Relaxed structures from a DFT study of NH2 adsorbed on diamond(111), with one H on each top C atom

They can include metastable forms and reference structures, such as a clean host or a free molecule. Learned potentials proposed many of the starting structures, and made any amorphous part.

A slab (C96H34N, net moment 1 μB), relaxed in r2SCAN+rVV10 with the first 48 atoms held:
131
Lattice="10.0616 0 0 -5.0308 8.7136 0 0 0 24" pbc="T T F"
H 1.258 0.726 5
H 3.773 0.726 5
H 6.288 0.726 5
H 8.804 0.726 5
H 0 2.905 5
H 2.515 2.905 5
H 5.031 2.905 5
H 7.546 2.905 5
H -1.258 5.083 5
H 1.258 5.083 5
H 3.773 5.083 5
H 6.288 5.083 5
H -2.515 7.261 5
H 0 7.261 5
H 2.515 7.261 5
H 5.031 7.261 5
C 1.258 0.726 6.101
C 3.773 0.726 6.101
C 6.288 0.726 6.101
C 8.804 0.726 6.101
C 0 2.905 6.101
C 2.515 2.905 6.101
C 5.031 2.905 6.101
C 7.546 2.905 6.101
C -1.258 5.083 6.101
C 1.258 5.083 6.101
C 3.773 5.083 6.101
C 6.288 5.083 6.101
C -2.515 7.261 6.101
C 0 7.261 6.101
C 2.515 7.261 6.101
C 5.031 7.261 6.101
C 0 0 6.615
C 2.515 0 6.615
C 5.031 0 6.615
C 7.546 0 6.615
C -1.258 2.178 6.615
C 1.258 2.178 6.615
C 3.773 2.178 6.615
C 6.288 2.178 6.615
C -2.515 4.357 6.615
C 0 4.357 6.615
C 2.515 4.357 6.615
C 5.031 4.357 6.615
C -3.773 6.535 6.615
C -1.258 6.535 6.615
C 1.258 6.535 6.615
C 3.773 6.535 6.615
C 2.515 0 8.156
C 5.031 0 8.156
C 7.546 0 8.156
C -1.258 2.178 8.156
C 1.258 2.178 8.156
C 3.773 2.178 8.156
C 6.288 2.178 8.156
C 0 4.357 8.156
C 2.517 4.358 8.155
C 5.031 4.357 8.156
C 7.545 4.358 8.155
C -3.773 6.535 8.156
C -1.258 6.535 8.156
C 1.258 6.535 8.156
C 3.773 6.535 8.156
C 5.031 8.712 8.155
C 0 1.449 8.661
C 2.516 1.452 8.669
C 5.031 1.452 8.668
C 7.546 1.452 8.669
C -1.26 3.632 8.661
C 1.26 3.632 8.661
C 3.773 3.63 8.669
C 6.288 3.63 8.669
C -2.515 5.809 8.669
C 0 5.809 8.669
C 2.515 5.809 8.669
C 5.031 5.809 8.669
C -3.773 7.987 8.669
C -1.258 7.987 8.668
C 1.258 7.987 8.668
C 3.773 7.987 8.669
C 0 1.455 10.228
C 2.516 1.453 10.217
C 5.031 1.452 10.216
C 7.546 1.452 10.217
C -1.256 3.629 10.228
C 1.256 3.63 10.228
C 3.772 3.631 10.216
C 6.289 3.63 10.216
C -2.515 5.808 10.217
C 0.001 5.809 10.217
C 2.515 5.808 10.216
C 5.03 5.809 10.216
C -3.773 7.988 10.216
C -1.258 7.987 10.216
C 1.258 7.987 10.216
C 3.773 7.988 10.216
C 0 2.904 10.6
C 1.261 0.727 10.708
C 3.774 0.726 10.703
C 6.288 0.726 10.703
C 8.801 0.726 10.708
C 2.517 2.902 10.71
C 5.03 2.904 10.703
C 7.545 2.902 10.708
C -1.256 5.086 10.708
C 1.256 5.086 10.71
C 3.773 5.083 10.704
C 6.289 5.083 10.703
C -2.515 7.261 10.703
C 0 7.262 10.703
C 2.515 7.261 10.703
C 5.031 7.261 10.703
H 1.266 0.723 11.811
H 3.774 0.726 11.807
H 6.288 0.726 11.807
H 8.797 0.724 11.811
H 2.52 2.904 11.812
H 5.029 2.904 11.807
H 7.541 2.899 11.811
H -1.256 5.092 11.811
H 1.259 5.087 11.812
H 3.771 5.081 11.808
H 6.288 5.082 11.807
H -2.515 7.262 11.807
H 0 7.262 11.807
H 2.515 7.26 11.807
H 5.03 7.261 11.807
H 0.16 3.007 12.841
N 0.355 3.139 13.836
H 0.423 2.21 14.238
H -0.477 3.559 14.236

A slab (C96H34N, net moment 1 μB), relaxed in r2SCAN+rVV10 with the first 48 atoms held:
131
Lattice="10.0616 0 0 -5.0308 8.7136 0 0 0 24" pbc="T T F"
H 1.258 0.726 5
H 3.773 0.726 5
H 6.288 0.726 5
H 8.804 0.726 5
H 0 2.905 5
H 2.515 2.905 5
H 5.031 2.905 5
H 7.546 2.905 5
H -1.258 5.083 5
H 1.258 5.083 5
H 3.773 5.083 5
H 6.288 5.083 5
H -2.515 7.261 5
H 0 7.261 5
H 2.515 7.261 5
H 5.031 7.261 5
C 1.258 0.726 6.101
C 3.773 0.726 6.101
C 6.288 0.726 6.101
C 8.804 0.726 6.101
C 0 2.905 6.101
C 2.515 2.905 6.101
C 5.031 2.905 6.101
C 7.546 2.905 6.101
C -1.258 5.083 6.101
C 1.258 5.083 6.101
C 3.773 5.083 6.101
C 6.288 5.083 6.101
C -2.515 7.261 6.101
C 0 7.261 6.101
C 2.515 7.261 6.101
C 5.031 7.261 6.101
C 0 0 6.615
C 2.515 0 6.615
C 5.031 0 6.615
C 7.546 0 6.615
C -1.258 2.178 6.615
C 1.258 2.178 6.615
C 3.773 2.178 6.615
C 6.288 2.178 6.615
C -2.515 4.357 6.615
C 0 4.357 6.615
C 2.515 4.357 6.615
C 5.031 4.357 6.615
C -3.773 6.535 6.615
C -1.258 6.535 6.615
C 1.258 6.535 6.615
C 3.773 6.535 6.615
C 0 0 8.155
C 2.515 0 8.155
C 5.031 0 8.156
C 7.546 0 8.156
C -1.258 2.178 8.155
C 1.258 2.178 8.155
C 3.773 2.178 8.155
C 6.288 2.178 8.155
C -2.515 4.357 8.155
C 0 4.357 8.155
C 2.515 4.357 8.155
C 5.031 4.357 8.155
C -3.773 6.535 8.155
C -1.258 6.535 8.155
C 1.258 6.535 8.156
C 3.773 6.535 8.155
C 0 1.452 8.668
C 2.515 1.452 8.668
C 5.031 1.452 8.668
C 7.546 1.452 8.668
C -1.258 3.631 8.668
C 1.258 3.631 8.668
C 3.773 3.631 8.668
C 6.288 3.631 8.666
C -2.515 5.809 8.666
C 0 5.809 8.668
C 2.515 5.809 8.668
C 5.03 5.809 8.666
C -3.773 7.987 8.668
C -1.258 7.987 8.668
C 1.258 7.987 8.668
C 3.773 7.987 8.668
C 0 1.452 10.215
C 2.515 1.452 10.216
C 5.031 1.452 10.215
C 7.546 1.452 10.216
C -1.258 3.631 10.215
C 1.258 3.631 10.215
C 3.773 3.631 10.215
C 6.288 3.631 10.216
C -2.516 5.809 10.215
C 0 5.809 10.216
C 2.516 5.809 10.216
C 5.03 5.809 10.214
C -3.774 7.987 10.216
C -1.258 7.987 10.216
C 1.258 7.987 10.216
C 3.773 7.987 10.216
C 1.258 0.726 10.703
C 3.773 0.726 10.703
C 6.288 0.726 10.703
C 8.804 0.726 10.703
C 0 2.904 10.702
C 2.516 2.905 10.703
C 5.03 2.905 10.701
C 7.546 2.905 10.701
C -1.258 5.083 10.701
C 1.258 5.083 10.703
C 3.774 5.083 10.704
C 6.288 5.083 10.694
C -2.516 7.261 10.703
C 0 7.261 10.703
C 2.516 7.261 10.703
C 5.031 7.261 10.704
H 1.257 0.725 11.807
H 3.773 0.726 11.807
H 6.288 0.726 11.807
H 8.805 0.725 11.807
H 0 2.904 11.807
H 2.516 2.905 11.807
H 5.029 2.906 11.806
H 7.546 2.905 11.807
H -1.258 5.082 11.806
H 1.259 5.083 11.807
H 3.78 5.086 11.807
H 6.276 5.092 11.805
H -2.519 7.26 11.807
H 0 7.261 11.807
H 2.517 7.26 11.807
H 5.033 7.253 11.807
H 6.152 4.09 13.898
N 6.171 5.117 13.879
H -2.885 5.323 13.927
